- WAl5 (space group P6_322, No. 182), W randomly substituted for Al, 6.2 defects per 100 lattice sites, i.e. 8% of the Al sublattice, static lattice, directionally averaged: PBEsol + Kubo-Greenwood (remark: not checked against measurements) residual resistivity 238 μΩ cm, residual resistivity per defect concentration 38 μΩ cm per % of sites
- TiSi2 (space group Fddd), randomly placed C atoms on Si sites, 2.9 per 100 lattice sites, or 4% of the Si sites, atoms at rest, averaged over directions: LDA + Kubo-Greenwood on PBEsol geometries (remark: not checked against measurements) residual resistivity 29.5 μΩ cm, residual resistivity per defect concentration 10 μΩ cm per % of sites
- AlIr (space group Pm-3m, No. 221), chemical (antisite) disorder, LRO parameter 0.75, ordered = 1, random = 0, no phonons, orientation-averaged: LDA + Kubo-Greenwood on PBEsol geometries (remark: not checked against measurements; spin-orbit coupling, which is left out, would probably raise it; a cell changed shape, which a film might not allow) residual resistivity 213 μΩ cm
- Mo (space group Im-3m, No. 229), H atoms randomly occupying interstitial sites, N_defects/N_sites = 12.0/100, static ions, directional average: r2SCAN + Kubo-Greenwood on PBEsol geometries (remark: not checked against measurements) residual resistivity 9.7 μΩ cm, residual resistivity per defect concentration 0.81 μΩ cm per % of sites